Yttrium replacing copper at the intrinsic stacking fault on the (111) plane in Cu (#225) was studied in r²SCAN (remark: not checked against measurements), where its ΔE$_{seg}$ (site adjacent to the fault plane, nearest position, negative = segregation favored) equals -0.084 eV.
Within binary-encounter-Bethe (BEB) theory on Hartree-Fock orbitals with an ωB97M-V threshold, gaseous PH2(OMe) (name: methoxyphosphine) (remark: not checked against measurements) is found to have an electron-impact total ionization cross section (TICS) at 100 eV of 7.94 Å², an electron-impact total ionization cross section (TICS) at 200 eV of 6.32 Å², an electron-impact total ionization cross section (TICS) at 500 eV of 3.72 Å² and an electron-impact total ionization cross section (TICS) at 1000 eV of 2.25 Å².